When TaO2F (Cc) is calculated with r²SCAN, the hole effective mass along a* is 1.6 m0, the hole effective mass along the b axis is 2.2 m0 and the c-axis hole mass mh,c is 2.5 m0.